Formula & System & Method & Remark & Result \\
\hline
InP(100)-(2×2), ending in P dimers with one H each & etch step *PH + HF(g) → F (on 2 In) + *PH-H (HF splitting its H-F bond), 1.39 nm² slab cell & ωB97M-V//r2SCAN+rVV10 & not checked against measurements & activation barrier (from the adsorbed state) 0.72 eV; transition-state energy (relative to the separated reactants) 0.38 eV; reverse barrier 0.95 eV \\
bare α-Al2O3(0001) & reaction AlMe3 → AlMe2* + Me* (dissociative adsorption), A$_{cell}$ = 1.37 nm² & r2SCAN+rVV10 & this method missed its lab check on barriers; no saddle was found; the barrier from the intact adsorbed state is unknown; the path is probably at a poor site & activation barrier (from the start of the path) 0.00 eV \\
bare W(110) slab & reaction MoO2Cl2 → MoO2Cl2* (between the inhibitors) at a full inhibitor layer of pyridine (bound by pyridine → C5H4N* + ½ H2; 4.7 per nm²), in-plane cell area 1.48 nm² & r2SCAN+rVV10 & not checked against measurements; the adsorbed precursor is ionized, so this holds only at about one per cell; the inhibitors move aside, over an unknown barrier; the top may be a constrained point on the way into the layer & activation barrier (from the adsorbed state) 0.25 eV \\
mono-H-terminated Si(100)-(2×1) (one H bonded to each dimer atom) & etch step (*Si)2(*SiH)SiH + HBr(g) → (*Si)2SiHBr + *SiH2 (HBr breaking the Si-Si dimer bond), 1.18 nm² slab cell & HSE06-D3(BJ)//r2SCAN+rVV10 & r2SCAN+rVV10 missed its lab check on barriers & activation barrier (from the adsorbed state) 1.21 eV; transition-state energy (relative to the separated reactants) 1.02 eV; reverse barrier 2.04 eV; overall barrier (largest rise from any state to a later one) 1.21 eV \\
β-Si$_3$N$_4$(0001) surface with 6.0 OH groups and 6.0 NH groups per nm² & etch step (*N)2SiF2 + HF(g) + NH3(g) → (*N)SiF3 + *NH + NH3(g) (HF breaking the Si-N back bond, with NH3 as the proton's relay; once the site has reacted with 1 HF; the site also has a dative bond to *NH2), A$_{cell}$ = 1.50 nm² & rev-vdW-DF2//r2SCAN+rVV10 & r2SCAN+rVV10 missed its lab check on barriers; a higher saddle may lie on the way; a lower adsorbed state, with the proton already passed, may exist; a lower path may exist; a proton is already shared or passed in the adsorbed state; the saddle covers only a later part of the step; the surface is metastable, as it has a lower form & activation barrier (from the adsorbed state) 1.67 eV \\
H-covered 4H-SiC(0001) with bilayer steps & reaction SiHCl(g) + H* → SiH2Cl* (insertion in a surface bond) at a surface C atom at a step's edge, 2.62 nm² cell & ωB97M-V//r2SCAN+rVV10 & not checked against measurements & activation barrier (from the adsorbed state) 1.84 eV; transition-state energy (relative to the separated reactants) 1.28 eV; reverse barrier 3.12 eV \\
Mo(110) with 3.6 Cl per nm² on its terrace & etch step *MoCl + *Cl → MoCl2(g) (the Mo is an adatom, and takes Cl from the terrace), 1.12 nm² cell & r2SCAN+rVV10 & not checked against measurements; a lower path may exist & activation barrier 0.85 eV; reverse barrier (from the adsorbed products) 0.68 eV \\
hydroxylated monoclinic ZrO2(-111), with 4.5 bridging OH per nm² & reaction C6H6N* + H2O → aniline + OH* at a full inhibitor layer of aniline (bound by aniline + OH* → C6H6N* + H2O; 2.3 per nm²), 1.33 nm² cell & rev-vdW-DF2//r2SCAN+rVV10 & r2SCAN+rVV10 missed its lab check on layers' densities and losses & activation barrier (from the adsorbed state) 0.33 eV; transition-state energy (relative to the separated reactants) -0.50 eV; reaction energy (from the separated reactants to the adsorbed products) -1.05 eV; reaction energy (from the separated reactants to the separated products) 0.03 eV; desorption energy of the gaseous product 1.08 eV \\
α-cristobalite SiO2(101) with 4.9 single silanols per nm² & reaction O-Hf(C5H5)(NMe2)2* + H2O2 → O-Hf(C5H5)(NMe2)(OOH)* + HNMe2 (co-reactant's ligand exchange; following O-H* + HfCp(NMe2)3 → O-Hf(C5H5)(NMe2)2* + HNMe2; the grafted Hf is bonded to one O of the surface), 1.63 nm² cell & HSE06-D3(BJ)//r2SCAN+rVV10 & r2SCAN+rVV10 missed its lab check on barriers; a barrierless path may exist & activation barrier (from the adsorbed state) 0.40 eV; transition-state energy (relative to the separated reactants) -0.33 eV; reverse barrier (from the adsorbed products) 0.77 eV; overall barrier (largest rise from any state to a later one, desorption included) 0.54 eV \\
clean Ge(100)-p(2×2) with buckled dimers & reaction Ge2H6 → GeH2(GeH3)* + H*, in-plane cell area 1.28 nm² & HSE06-D3(BJ)//r2SCAN+rVV10 & r2SCAN+rVV10 missed its lab check on barriers; a lower path may exist & activation barrier (from the adsorbed state) 0.63 eV; transition-state energy (relative to the separated reactants) -0.17 eV \\
otherwise H-covered Si(001)-2×1 & reaction H2O(g) → OH* + H* (dissociative adsorption) at the two atoms of one dimer (bare Ge and bare Ge), 2.36 nm² cell & rev-vdW-DF2//r2SCAN+rVV10 & r2SCAN+rVV10 missed its lab check on barriers & activation barrier (from the adsorbed state) 0.71 eV; transition-state energy (relative to the separated reactants) 0.20 eV; reverse barrier 1.38 eV \\
amorphous Si$_2$N$_2$O with surface coverages of 1.7 nm⁻² for NH$_2$, 3.4 nm⁻² for OH and 3.4 nm⁻² for NH & reaction Mo(CO)6 → Mo(CO)5* + CO, in-plane cell area 1.18 nm² & HSE06-D3(BJ)//r2SCAN+rVV10 & r2SCAN+rVV10 missed its lab check on barriers; its edge-sharing tetrahedra may be unusually reactive; one patch of a glass that a learned potential made; the slab has a lower form & activation barrier (from the adsorbed state) 1.22 eV; transition-state energy (relative to the separated reactants) 0.52 eV \\
Si(001)-(2×1)-H surface & reaction H* + H* → H2(g) (recombinative desorption) at the two atoms of one dimer (Si-H and Sn-H), in-plane supercell area 2.36 nm² & HSE06-D3(BJ)//r2SCAN+rVV10 & r2SCAN+rVV10 missed its lab check on barriers; a higher saddle may lie on the way; the surface rearranged as it relaxed & activation barrier 1.88 eV; reverse barrier (from the adsorbed products) 0.49 eV \\
clean Si$_{0.75}$Ge$_{0.25}$(001)-(2×1) strained to Si (−1.0%) & reaction SiH2Cl2(g) → SiHCl2* + H* (dissociative adsorption; SiHCl2 goes to the Ge atom and H to the Si atom) at the two atoms of one dimer (bare Si and bare Ge), in-plane supercell area 2.36 nm² & rev-vdW-DF2//r2SCAN+rVV10 & r2SCAN+rVV10 missed its lab check on barriers; one random arrangement of the alloy & activation barrier (from the adsorbed state) 0.51 eV; transition-state energy (relative to the separated reactants) 0.05 eV; reverse barrier 1.88 eV; overall barrier (largest rise from any state to a later one) 0.51 eV \\
adsorbate-free TiN(100) & reaction HfCl4 → HfCl3* + Cl* (dissociative adsorption), in-plane supercell area 1.16 nm² & RPBE//r2SCAN+rVV10 & r2SCAN+rVV10 missed its lab check on barriers; its electronic state is in doubt & activation barrier (from the adsorbed state) 1.42 eV; transition-state energy (relative to the separated reactants) 0.06 eV; reverse barrier 0.15 eV \\
clean monoclinic HfO$_2$(001) surface & etch step Cl2(g) → Cl (on 1 Hf and 1 O) + Cl (on 2 Hf) (Cl2 breaking its Cl-Cl bond), 1.06 nm² slab cell & ωB97M-V//r2SCAN+rVV10 & not checked against measurements; a barrierless path may exist; a higher saddle may lie on the way; the saddle covers only a later part of the step; the saddle may be that of another motion; the surface is metastable, as it has a lower form & activation barrier (from the start of the path) -0.15 eV; transition-state energy (relative to the separated reactants) -1.43 eV; overall barrier (largest rise from any state to a later one) 0.00 eV \\
amorphous InGaZnO$_4$ surface bearing 6.9 OH groups per nm² & reaction C3H9OSi* + H* → C3H10OSi at a full inhibitor layer of (dimethylamino)trimethylsilane (bound by SiMe3(NMe2) + H* → SiC3H9* + C2H7N; 3.4 per nm²), in-plane cell area 1.16 nm² & r2SCAN+rVV10 & this method missed its lab check on layers' densities and losses; one patch of a glass that a learned potential made; the saddle may be that of another motion; the slab has a lower form & activation barrier 1.59 eV \\
bare Pt(111) & reaction AcOH → OAc* + H* (by O-H scission; AcOH = acetic acid), 1.07 nm² cell & rev-vdW-DF2//r2SCAN+rVV10 & r2SCAN+rVV10 missed its lab check on barriers; its electronic state is in doubt & activation barrier (from the adsorbed state) 0.60 eV; transition-state energy (relative to the separated reactants) -0.05 eV \\
hydrogenated amorphous silicon, with 10% H (modelled as H12Si108) & reaction Si-H + H2O → Si-OH + H2 of one molecule with one Si-H bond, at one 1.49 Å bond picked as typical, with the attacked Si bonded to H at 1.49, H at 1.49, Si at 2.30 and Si at 2.30 Å, and the leaving H to 1 Si & r2SCAN+rVV10 & barely checked against measurements; a learned potential made the glass; probably about 0.2 eV too low, to judge by coupled cluster on molecules & activation barrier (from the molecule's lowest state beside the bond) 1.19 eV \\
clean Si(001)-2×1, strained by −3.0% in its plane & reaction Bi (second layer) + Si (top layer) → Bi (top layer) + Si (second layer) (direct exchange between the top two layers; the two bonded atoms swap places directly, with no adatom or vacancy to help), 2.22 nm² cell & rev-vdW-DF2//r2SCAN+rVV10 & not checked against measurements & activation barrier (from an intermediate) 0.45 eV; reverse barrier 1.72 eV \\
otherwise pristine Si(001)-2×1 surface except for one P atom located just underneath the site & reaction PH2* → PH* + H* (decomposition of an adsorbed fragment; the group's H moves to a surface Si atom that is two bonds from its site, and its P atom bonds to a surface Si atom that is two bonds from its site) at the two atoms of one dimer (Si-PH2 and Si-H), in-plane supercell area 2.36 nm² & HSE06-D3(BJ)//r2SCAN+rVV10 & r2SCAN+rVV10 missed its lab check on barriers; a bare dimer is flat rather than buckled in some state & activation barrier 0.87 eV; reverse barrier 0.90 eV \\